Calculated properties

- ScNb2Si2 (#127), (100) face, film thickness 17.1 Å: BEEF-vdW density of states within about 0.2 eV of the Fermi energy 0.721 states/eV per atom
- SrFeO2Cl (C2/m), neutral Fe vacancy, 30-atom cell: PBEsol (remark: not the ground state; doubtful: the moment doesn't fit the electron count, so bands are partly filled on this k-mesh) density of states within about 0.4 eV of the Fermi energy 0.342 states/eV per atom, spin polarization around the Fermi energy -29.95 %, net μ_spin per cell 19.12 μ_B, maximum site-projected spin moment 3.130 μ_B
- Pd9CuBi2 (#123), neutral antisite Cu on the Bi sublattice (CuBi), 24-atom simulation cell: r2SCAN density of states within about 0.4 eV of the Fermi energy 0.794 states/eV per atom
- AgSn4 (#125): HSE06 (remark: doubtful) density of states within about 0.2 eV of the Fermi energy 0.359 states/eV per atom
- YIr2O6 (#162), (11-20) face, film thickness 7.8 Å: MS-B86bl (remark: not the ground state; doubtful: it includes the strain energy of another functional's geometry) E_surf 1.25 J/m^2
- Y2CuTe (#63), (010) face, film thickness 11.2 Å: r2SCAN+SOC (remark: doubtful: it includes the strain energy of another functional's geometry) E_surf 0.25 J/m^2
- Sc3Zr3MnSb2 (#189): HSE06 elastic stiffness coefficient c13 50.00 GPa, elastic stiffness coefficient c33 108.3 GPa, elastic stiffness coefficient c44 59.24 GPa, maximum site-projected spin moment 3.806 μ_B, VRH Poisson's ratio 0.264
- Pd3Pt9Al4 (#38): PBEsol formation energy from the elements -0.71 eV atom⁻¹
- FeIr2Rh (#25): r2SCAN (remark: not the ground state) total magnetic moment per atom 0.82 μB/atom
- Mn2NiPd9Ga2 (#8), well-separated dopants: MACE-MPA-0 (machine-learned potential) binding energy E_b of the defect pair (negative for attraction) 0.212 eV
- Pt5Cu2Ga (#55), Ag on the Cu site (AgCu), substituted fraction x = 1/8: PBEsol substitutional energy 0.65 eV
- TaNbW2Se8 (P3m1), neutral W vacancy (site 1 of 2), 36-atom cell, from the pure elements: r2SCAN (remark: doubtful: it includes the strain energy of another functional's geometry) defect formation energy 4.94 eV
- Nb4VGa3 (#140), (101) face, film thickness 4.4 Å: PBEsol work function 4.01 eV
- Y2IrIn (#123): r2SCAN volume per atom 23.3 A^3/atom
- SrO2 (C2/c): HSE06 min. internuclear distance 1.469 angstrom
- La3AuZn2 (#123), (110) face, film thickness 10.5 Å: r2SCAN+SOC density of states within about 0.2 eV of the Fermi energy 0.795 states/eV per atom
- VSnS4 (P2/c), neutral S-on-Sn antisite, 24-atom cell, from the pure elements: r2SCAN (remark: doubtful: it includes the strain energy of another functional's geometry) defect formation energy 2.48 eV
- TaPd2Cu (I4/mmm), (100) surface, 3.8 Å film: HSE06 (remark: doubtful: it includes the strain energy of another functional's geometry) E_surf 2.17 J/m^2
- Nb3MoWAl (#8): LDA (remark: doubtful: it includes the strain energy of another functional's geometry) alloy formation enthalpy from the C2/m parent compounds Mo4WAl and Nb4WAl 5.008 meV atom⁻¹
- Cu3Ga3Se2Te4 (#9), S on the Se site (SSe) (site 1 of 2), substituted fraction x = 1/4: AM05 calculated widest band gap in the vicinity of the Fermi level 0.272 eV, calculated energy gap between occupied and unoccupied states 0.272 eV
- Zr2Ta2WC5 (#12), neutral Zr vacancy defect (VZr), 30 atoms per supercell, pure elements as reference: PBEsol defect formation energy 5.86 eV
- BaCaSnAs2 (#36): HSE06 volume per atom 30.4 A^3/atom
- Y3Ru3Ga8 (C2/m), Fe substituting for Ru (4-fold site), 1 in 6: HSE06 substitutional energy 0.58 eV
- Pb3SnO6 (#148), (11-20) face, film thickness 8.9 Å: HSEsol (remark: doubtful: the cells may differ in a second way, such as a distortion that only some of them made, so their differences needn't come from the stated change) calculated bandgap 2.12 eV